crystal; symmetry; system; method; result
Ti3Mg5; Pmmm; on the lattice of Ti3In5; HSE06; "density of states within about 0.2 eV of the Fermi level 0.468 states/eV per atom; spin polarisation near the Fermi level -21.96 %; largest spin moment on one atom 1.509 μB"
PtPd5; P-6m2; -; LDA (VWN); density of states within about 0.2 eV of the Fermi level 2.280 states/eV per atom